compound, case, theory, remark, binding energy to the surface (negative if bound) [eV]
WCl5 on the unhydroxylated clean wz-ZnO(10-10) surface, "coverage 0.75 per nm², intact", ωB97M-V//r2SCAN+rVV10, not checked against measurements; a bond of the surface opens, -4.00